DFT results

When the Cl interstitial (Cl_i) in molybdenum mononitride [No. 62] (lowest-energy site, Cl referenced to gas-phase Cl2) is calculated with PBEsol on rescaled r2SCAN geometries (remark: not checked against measurements; the defect's cell may have distorted, which slightly raises its energy; the small cell strains the interstitial, raising its energy), the solution energy without ZPE correction is 5.85 eV and the solution energy E_sol with r²SCAN ZPE is 5.90 eV.

We ran optB86b-vdW on r2SCAN geometries on the Ni interstitial (Ni_i) in vanadium nitride [No. 187] (remark: not checked against measurements) and found that its heat of solution of Ni from bulk nickel is 7.31 eV.

We ran RPBE on r2SCAN geometries on Hf at the Ru position (Hf_Ru) in Al3 Ru2 [No. 139] (remark: not checked against measurements) and found that its defect formation energy of dissolved Hf, chemical potentials fixed by bulk Hf and bulk Ru is 1.40 eV.

When an extra Sr atom in porous organosilicate glass (SiCOH) with two methyl groups to three Si (charge state +2, E_F at midgap, averaged over the lowest-energy site of each cell) is calculated with r2SCAN+rVV10 on r2SCAN geometries (remark: not checked against measurements; the glass is a bond-switching model), the incorporation energy with respect to bulk Sr is -1.23 eV and the solution energy relative to a free strontium atom is -3.21 eV.

We ran PBEsol on rescaled r2SCAN geometries on the N interstitial (N_i) in cobalt monosilicide [No. 198] (N absorbed from N2 gas into its preferred site, coordinated to 2 Si and 3 Co) (remark: not checked against measurements) and found that its solution energy without ZPE correction is 2.72 eV and its solution energy E_sol with r²SCAN ZPE is 2.77 eV.

When one N2 molecule in glassy SiO_x at x = 1.75 (Si40O70 structural model) (energetically preferred site in one glass model, centered 3.17 Å from the nearest atom of the unperturbed network, closest approach N–O at 3.17 Å) is calculated with r2SCAN on r2SCAN+rVV10 geometries (remark: not checked against measurements; the glass is a bond-switching model), the solution energy (relative to the free gas, negative if bound) is -0.08 eV.

When Co at the Al position (Co_Al) in Al1 Os1 [No. 221] is calculated with PBEsol on r2SCAN geometries (remark: not checked against measurements), the defect formation energy of dissolved Co, chemical potentials fixed by bulk Co and bulk Al is 1.58 eV.

When interstitial Mn in NbB2 [P6/mmm] is calculated with RPBE on r2SCAN geometries (remark: not checked against measurements; it pushes an atom of B off its site), the heat of solution of Mn from bulk manganese is 5.56 eV.

When an additional platinum atom in the amorphous Ru80P20 matrix (initial guess: largest voids, structure relaxed, mean across sites) is calculated with r2SCAN (remark: not checked against measurements; a learned potential made the glass), the incorporation energy with respect to bulk Pt is 0.88 eV and the E_sol(TS) of the lowest-barrier hop, ref. bulk Pt is 2.16 eV.

We ran r2SCAN on an additional tantalum atom in the amorphous Ti37Al27C36 matrix (initial guess: largest voids, structure relaxed, mean across sites) (remark: not checked against measurements; a learned potential made the glass) and found that its incorporation energy with respect to bulk Ta is 0.03 eV.

We ran PBEsol on rescaled r2SCAN geometries on P at a vacancy trap on the Nb sublattice of niobium disilicide [No. 180] (P at Nb vacancy, 4 Nb and 9 Si neighbours, host Si displaced off lattice sites, vacancy formation included, P from PH3 releasing H2, elemental Nb reference) (remark: not checked against measurements) and found that its solution energy without ZPE correction is 4.05 eV and its solution energy E_sol with r²SCAN ZPE is 3.87 eV.

We ran optB86b-vdW on r2SCAN geometries on Cd on W's site in W [Im-3m] (remark: not checked against measurements) and found that its heat of solution of Cd from bulk cadmium is 2.25 eV.